With transition-state theory on optB88-vdW//r2SCAN+rVV10, we obtain for the reaction MoO2Cl2 → MoO2Cl* + Cl* on bare amorphous HfO2 (1.19 nm² cell, gas at 10 Pa) (remark: r2SCAN+rVV10 missed its lab check on sticking probabilities; no saddle was found; one patch of a glass that a learned potential made; the path is probably at a poor site; the product can fall back, so it assumes a further step that takes 1 s) a log10 of the net rate per site in s⁻¹ at 150 °C, ignoring competing reactions of -2.2, a log10 of the net rate per site in s⁻¹ at 250 °C, ignoring competing reactions of -1.7, a log10 of the net rate per site in s⁻¹ at 350 °C, ignoring competing reactions of -1.3 and a log10 of the net rate per site in s⁻¹ at 450 °C, ignoring competing reactions of -1.0.

With transition-state theory on r2SCAN+rVV10, we obtain for the reaction O-[C5H13O2Si]* + MoOCl4 → O-MoOCl3* + [C5H13O2Si]Cl at a full inhibitor layer of trimethoxy(propyl)silane (bound by Si(nPr)(OMe)3 + H* → SiC5H13O2* + CH4O; 2.8 per nm²) on a-SiO₂ (4.1 OH/nm²) (1.45 nm² cell, gas at 10 Pa) (remark: not checked against measurements; one patch of a glass that a learned potential made; the slab has a lower form; with estimated vibrations) a log10 of the net rate per site in s⁻¹ at 250 °C, ignoring competing reactions of -14.7, a log10 of the net rate per site in s⁻¹ at 400 °C, ignoring competing reactions of -11.6 and a log10 of the net rate per site in s⁻¹ at 550 °C, ignoring competing reactions of -9.7.

With transition-state theory on optB88-vdW//r2SCAN+rVV10, we obtain for the reaction [C3H7O]* + Mo(CO)6 → [C3H7O]Mo(CO)5* + CO at a full inhibitor layer of isopropanol (bound by iPrOH + OH* → C3H7O* + H2O; 3.6 per nm²), less one molecule per cell, on a-Al₂O₃ (7.2 OH/nm²) (1.11 nm² cell, gas at 10 Pa) (remark: not checked against measurements; one patch of a glass that a learned potential made; the slab has a lower form; with estimated vibrations) a log10 of the net rate per site in s⁻¹ at 150 °C, ignoring competing reactions of -7.3, a log10 of the net rate per site in s⁻¹ at 250 °C, ignoring competing reactions of -5.9 and a log10 of the net rate per site in s⁻¹ at 350 °C, ignoring competing reactions of -5.0.

With transition-state theory on r2SCAN+rVV10, we obtain for the reaction [C4H10N]H* + HfCp(NMe2)3 → [C4H10N]Hf(C5H5)(NMe2)2* + HNMe2 (HfCp(NMe2)3 = (cyclopentadienyl)tris(dimethylamido)hafnium) at a full inhibitor layer of butylamine (bound by BuNH2 → C4H11N*; 1.7 per nm²), less one molecule per cell, on amorphous Si₃N₄ surface with 4.3 NH₂ nm⁻² and 4.3 NH nm⁻² (1.16 nm² cell, gas at 10 Pa) (remark: not checked against measurements; its edge-sharing tetrahedra may be unusually reactive; one patch of a glass that a learned potential made; the slab has a lower form; with estimated vibrations) a log10 of the net rate per site in s⁻¹ at 150 °C, ignoring competing reactions of 2.4, a log10 of the net rate per site in s⁻¹ at 250 °C, ignoring competing reactions of 1.3 and a log10 of the net rate per site in s⁻¹ at 350 °C, ignoring competing reactions of 0.5.

Calculations on the reaction MoO2Cl* + H2 → MoHOCl(OH)* on amorphous Ta₂O₅ (4.7 OH per nm²) that has undergone O-H* + MoO₂Cl₂ → O-MoO₂Cl* + HCl (1.27 nm² cell, gas at 10 Pa) with transition-state theory on optB88-vdW//r2SCAN+rVV10 (remark: not checked against measurements; one patch of a glass that a learned potential made; the adsorbed and transition states count from slightly different forms of the surface; the precursor's own reaction is doubtful; the product can fall back, so it assumes a further step that takes 1 s; the reference surface relaxed to a lower form; the slab has a lower form; with estimated vibrations) yield a log10 of the net rate per site in s⁻¹ at 150 °C, ignoring competing reactions of -16.9, a log10 of the net rate per site in s⁻¹ at 250 °C, ignoring competing reactions of -15.8, a log10 of the net rate per site in s⁻¹ at 350 °C, ignoring competing reactions of -15.1 and a log10 of the net rate per site in s⁻¹ at 450 °C, ignoring competing reactions of -14.7.

With transition-state theory on rev-vdW-DF2//r2SCAN+rVV10, we obtain for the reaction HfCl4 → HfCl3* + Cl* at a full inhibitor layer of 3-hexyne (bound by hexyne → C6H9* + H*; 2.6 per nm²) on bare C54-phase TiSi₂(001) (1.57 nm² cell, gas at 10 Pa) (remark: not checked against measurements; an unconfirmed saddle; other bonds change too; the product can fall back, so it assumes a further step that takes 1 s; the slab has a lower form; with estimated vibrations) a log10 of the net rate per site in s⁻¹ at 150 °C, ignoring competing reactions of -23.3, a log10 of the net rate per site in s⁻¹ at 250 °C, ignoring competing reactions of -21.5 and a log10 of the net rate per site in s⁻¹ at 350 °C, ignoring competing reactions of -20.3.

Calculations on the reaction MoCl5 → MoCl4* + Cl* at a full inhibitor layer of thiophene (bound by thiophene → C4H4S*; 2.7 per nm²) on clean (110) surface of tungsten (1.48 nm² cell, gas at 10 Pa) with transition-state theory on r2SCAN+rVV10 (remark: not checked against measurements; from a constrained structure, not a true saddle; the adsorbed precursor is ionized, so this holds only at about one per cell; the product can fall back, so it assumes a further step that takes 1 s; with estimated vibrations) yield a log10 of the net rate per site in s⁻¹ at 250 °C, ignoring competing reactions of 0.3, a log10 of the net rate per site in s⁻¹ at 400 °C, ignoring competing reactions of 0.0 and a log10 of the net rate per site in s⁻¹ at 550 °C, ignoring competing reactions of -2.0.

With transition-state theory on rev-vdW-DF2//r2SCAN+rVV10, we obtain for the reaction [C5H9O2]* + Ru(EtCp)2 → EtCp* + [C5H9O2]Ru(EtCp)* (Ru(EtCp)2 = bis(ethylcyclopentadienyl)ruthenium) at a full inhibitor layer of pivalic acid (bound by tBuCOOH → C5H9O2* + ½ H2; 3.8 per nm²) on clean (0001) surface of ruthenium (1.57 nm² cell, gas at 10 Pa) (remark: not checked against measurements; from a constrained structure, not a true saddle; the final products' energy is unknown; with estimated vibrations) a log10 of the net rate per site in s⁻¹ at 150 °C, ignoring competing reactions of -60.1, a log10 of the net rate per site in s⁻¹ at 250 °C, ignoring competing reactions of -48.9 and a log10 of the net rate per site in s⁻¹ at 350 °C, ignoring competing reactions of -41.3.

With transition-state theory on optB88-vdW//r2SCAN+rVV10, we obtain for the reaction MoO2Cl2 → MoO2Cl* + Cl* at a full inhibitor layer of (dimethylamino)trimethylsilane (bound by SiMe3(NMe2) → SiC5H14N* + ½ H2; 2.0 per nm²) on clean (110) surface of molybdenum (1.54 nm² cell, gas at 10 Pa) (remark: not checked against measurements; an upper limit; the inhibitors move aside, over an unknown barrier; with estimated vibrations) a log10 of the net rate per site in s⁻¹ at 250 °C, ignoring competing reactions of 4.2, a log10 of the net rate per site in s⁻¹ at 400 °C, ignoring competing reactions of 4.2 and a log10 of the net rate per site in s⁻¹ at 550 °C, ignoring competing reactions of 4.1.

With transition-state theory on rev-vdW-DF2//r2SCAN+rVV10, we obtain for the reaction O-H* + Ru(tmm)(CO)3 → O-Ru(CO)3(tmm·H)* (Ru(tmm)(CO)3 = tricarbonyl(trimethylenemethane)ruthenium) at a full inhibitor layer of acetylacetone (enol) (bound by Hacac + OH* → C5H7O2* + H2O; 2.8 per nm²) on Cu₂O(100) model of the Cu native oxide, with 5.6 bridging OH sites per nm² (1.43 nm² cell, gas at 10 Pa) (remark: not checked against measurements; a higher saddle may lie on the way; from a constrained structure, not a true saddle; the product can fall back, so it assumes a further step that takes 1 s; the true top may be higher; with estimated vibrations) a log10 of the net rate per site in s⁻¹ at 150 °C, ignoring competing reactions of -39.8, a log10 of the net rate per site in s⁻¹ at 250 °C, ignoring competing reactions of -34.8 and a log10 of the net rate per site in s⁻¹ at 350 °C, ignoring competing reactions of -31.5.

Calculations on the reaction [C2H6N]* + Mo(C6H6)2 → [C2H6N]Mo(C6H6)* + C6H6 at a full inhibitor layer of bis(dimethylamino)dimethylsilane (bound by SiMe2(NMe2)2 → SiC4H12N* + C2H6N*; 1.1 per nm²) on bare TiN(100) surface (1.78 nm² cell, gas at 10 Pa) with transition-state theory on rev-vdW-DF2//r2SCAN+rVV10 (remark: not checked against measurements; a structure isn't fully relaxed; from a constrained structure, not a true saddle; its electronic state is in doubt; other bonds change too; the true top may be higher; with estimated vibrations) yield a log10 of the net rate per site in s⁻¹ at 150 °C, ignoring competing reactions of -17.8, a log10 of the net rate per site in s⁻¹ at 250 °C, ignoring competing reactions of -14.3 and a log10 of the net rate per site in s⁻¹ at 350 °C, ignoring competing reactions of -12.0.

Calculations on the reaction Ru(CO)3(tmm·H)* + H2 → Ru(CO)2(tmm·H)(H2)* + CO on amorphous TiO₂ (4.1 OH per nm²) with Ru(tmm)(CO)₃ chemisorbed as O-Ru(CO)₃(tmm·H)* via H transfer from O-H* to the tmm ligand (1.46 nm² cell, gas at 10 Pa) with transition-state theory on rev-vdW-DF2//r2SCAN+rVV10 (remark: not checked against measurements; a lower path may exist; one patch of a glass that a learned potential made; with estimated vibrations) yield a log10 of the net rate per site in s⁻¹ at 150 °C, ignoring competing reactions of -15.6, a log10 of the net rate per site in s⁻¹ at 250 °C, ignoring competing reactions of -12.0, a log10 of the net rate per site in s⁻¹ at 350 °C, ignoring competing reactions of -9.5 and a log10 of the net rate per site in s⁻¹ at 450 °C, ignoring competing reactions of -7.7.

With transition-state theory on rev-vdW-DF2//r2SCAN+rVV10, we obtain for the reaction Hf(MeCp)2Me(OMe) → Hf(MeCp)2(OMe)* + Me* (Hf(MeCp)2Me(OMe) = methoxo(methyl)bis(methylcyclopentadienyl)hafnium) at a full inhibitor layer of 3-hexyne (bound by hexyne → C6H9* + ½ H2; 2.7 per nm²) on clean (111) surface of copper (1.48 nm² cell, gas at 10 Pa) (remark: not checked against measurements; a product has no bond to the surface, and might desorb; an unconfirmed saddle; the inhibitors move aside, over an unknown barrier; with estimated vibrations) a log10 of the net rate per site in s⁻¹ at 150 °C, ignoring competing reactions of -28.8, a log10 of the net rate per site in s⁻¹ at 250 °C, ignoring competing reactions of -24.6 and a log10 of the net rate per site in s⁻¹ at 350 °C, ignoring competing reactions of -22.9.

With transition-state theory on optB88-vdW//r2SCAN+rVV10, we obtain for the reaction SiHCl3 → SiHCl2* + Cl* (opening one of the surface's Si-Si bonds) on Cl-capped silicon (100)-(2×1) surface, one Cl on each atom of the dimers (1.18 nm² cell, gas at 10 Pa) (remark: r2SCAN+rVV10 missed its lab check on sticking probabilities; a higher saddle may lie on the way; an unconfirmed saddle; the product can fall back, so it assumes a further step that takes 1 s; with estimated vibrations) a log10 of the net rate per site in s⁻¹ at 150 °C, ignoring competing reactions of -34.2, a log10 of the net rate per site in s⁻¹ at 250 °C, ignoring competing reactions of -29.1, a log10 of the net rate per site in s⁻¹ at 350 °C, ignoring competing reactions of -26.5 and a log10 of the net rate per site in s⁻¹ at 450 °C, ignoring competing reactions of -24.7.

With transition-state theory on rev-vdW-DF2//r2SCAN+rVV10, we obtain for the reaction O-H* + Hf(NEtMe)4 → O-Hf(NEtMe)3* + HNEtMe (Hf(NEtMe)4 = tetrakis(ethylmethylamido)hafnium) on amorphous MoO₃ with 4.1 OH/nm² (model of the native oxide on Mo) (1.46 nm² cell, gas at 10 Pa) (remark: this method missed its lab check on sticking probabilities; an electron probably moves on adsorption; an upper limit; no saddle was found; one patch of a glass that a learned potential made) a log10 of the net rate per site in s⁻¹ at 150 °C, ignoring competing reactions of 4.1, a log10 of the net rate per site in s⁻¹ at 250 °C, ignoring competing reactions of 4.1, a log10 of the net rate per site in s⁻¹ at 350 °C, ignoring competing reactions of 4.0 and a log10 of the net rate per site in s⁻¹ at 450 °C, ignoring competing reactions of 4.0.